DFT results

monoclinic HfO<sub>2</sub>
functional: MACE-MPA-0 (a learned potential that was trained on PBE), at its own relaxed structure and not DFT's
E<sub>f</sub>: -3.50 eV atom⁻¹
expt.: formation enthalpy -1144.7 kJ/mol (monoclinic, 298 K)

Bi12GeO20 [I23]
functional: r²SCAN
E<sub>f</sub>: -1.36 eV atom⁻¹

BaGa2Ge2O8 [P21/c]
functional: LDA
E<sub>f</sub>: -2.29 eV atom⁻¹

jadarite NaLiHSiB<sub>3</sub>O<sub>8</sub>
functional: r2SCAN+D3
E<sub>f</sub>: -2.54 eV atom⁻¹

YCl<sub>3</sub> [C2/m, no. 12]
functional: HSEsol
E<sub>f</sub>: -2.52 eV atom⁻¹
expt.: formation enthalpy -982 kJ/mol (298 K)

Mo<sub>2</sub>BC [Cmcm, no. 63]
functional: optB88-vdW
E<sub>f</sub>: -0.26 eV atom⁻¹

Zn<sub>2</sub>MoO<sub>4</sub>(SeO<sub>3</sub>) [P2<sub>1</sub>, no. 4]
functional: MS2
E<sub>f</sub>: -1.48 eV atom⁻¹

hexagonal perovskite Ba<sub>5</sub>Nb<sub>4</sub>O<sub>15</sub>
functional: vdW-DF2
E<sub>f</sub>: -3.29 eV atom⁻¹